First-principles data

With r²SCAN, we obtain for an orthorhombic Ag3Sn(100) slab a work function of 4.52 eV.
Calculations on a PtGe2(101) slab (No. 58) with r²SCAN yield a work function of 4.71 eV.